{"compound": "H_i near the Al₂O₃/Al₀.₂₅Ga₀.₇₅N(0001) interface", "system": "4.6 Å into the Al0.25Ga0.75N from interface 1, the Ga face, (0001), of Al0.25Ga0.75N against Al2O3, bonded to 1 N at charge +1, bonded to 1 Al + 2 Ga at charge -1", "method": "HSE", "remark": "one site in one model; a metastable level; the H stays a proton, with its electrons on the stack's own atoms; its depth differs with its charge; this method missed its lab check", "transition level above valence band of Al0.25Ga0.75N (0/-1) [eV]": 2.10, "transition level below conduction band of Al0.25Ga0.75N (0/-1) [eV]": 1.62, "transition level above valence band of amorphous Al2O3 (0/-1) [eV]": 2.31, "transition level below conduction band of amorphous Al2O3 (0/-1) [eV]": 3.13}